[r²SCAN] orthorhombic ZnCu₂Mg₂Si (Cmcm): density = 5.13 g/cm³, energy above competing phases = 15 meV/atom, cohesive energy = 3.09 eV/atom, states at Fermi level = 0.16 per eV per atom
[r²SCAN] tetragonal Fe₂Mn₂Se₅ (P4̄): largest atomic moment = 3.81 μB, magnetisation = 0.00 T
[r²SCAN] cubic Lu₃PS₃ (Pm3̄m): formation energy = -2.07 eV/atom
[GGA-PBE] orthorhombic OsHoB₂ (Pnma) (remark: 4f levels left out): calculated band gap = 0.00 eV
[r²SCAN] triclinic Fe₃Sr₂O₈ (P1̄): volume = 12.4 Å³/atom
[r2SCAN+U] LiMnFe2O4 (P1): largest atomic moment = 4.16 μB, magnetisation = 0.59 T, lead of parallel spins over the best other order = -76 meV per magnetic atom
[the RPA on the volume (on PBEsol's orbitals)] orthorhombic BeLi₂GeO₄ (C222₁): volume by the RPA = 9.66 Å³ per atom
[r²SCAN] orthorhombic W₄VC₄N (Pmm2): bulk modulus = 388 GPa
[r2SCAN+rVV10] rhombohedral Bi₂Au₃NaRb₂ (R3m): shear modulus = 9 GPa, Young's modulus = 24 GPa
[r²SCAN] monoclinic ZnSrSi₂N₄ (P2₁): density = 4.69 g/cm³, energy above competing phases = 80 meV/atom, cohesive energy = 5.07 eV/atom
[r²SCAN] tetragonal InLi₂PS₄ (I4̄2m): net magnetic moment = 0.00 μB/atom
[r²SCAN] hexagonal IrRh₃Eu₂ (P6₃/mmc): shear modulus = 57 GPa, Young's modulus = 150 GPa
[r²SCAN] Tl2BaI4 (Cmmm): net magnetic moment = 0.00 μB/atom
[r2SCAN+rVV10] orthorhombic Ba₄SbCl₅ (Immm): volume = 37.5 Å³/atom
[GGA-PBE] Fe3AuN (Pm-3m): largest atomic moment = 2.27 μB, magnetisation = 1.48 T, size of the spin polarisation at Fermi level = 69 %, lead of parallel spins over the best other order = 76 meV per magnetic atom
[HSE06, changed by as much as spin-orbit coupling changes PBE's] trigonal BiTeI (P3m1), gap: HSE06, wavelength: 589, thickness: 500: calculated band gap with spin-orbit coupling = 0.69 eV; vs measured: optical gap = 0.46 eV (E parallel to c, possibly direct transition)